DFT results

Calculations on bromine substituting for selenium (BrSe) in ScSe (P-6m2) (substitution level 1/18) with HSEsol yield a DOS within ~0.4 eV of E<sub>F</sub> of 0.865 states/eV per atom. Calculations on a neutral niobium antisite on the tantalum site (NbTa) in HfTaNb (P3m1) (27-site supercell) with LDA yield a DOS within ~0.4 eV of E<sub>F</sub> of 1.309 states/eV per atom. Calculations on SrRhSn (P4/nmm) with HSE yield a DOS within ~0.4 eV of E<sub>F</sub> of 0.540 states/eV per atom. Calculations on a neutral strontium antisite on the platinum site (SrPt) (4-fold site) in Sr<sub>2</sub>Pt<sub>4</sub>Si<sub>3</sub> (C2) (36-site supercell) with r²SCAN (remark: doubtful: the cells may differ in a second way, such as a distortion that only some of them made, so their differences needn't come from the stated change) yield a DOS within ~0.4 eV of E<sub>F</sub> of 0.428 states/eV per atom.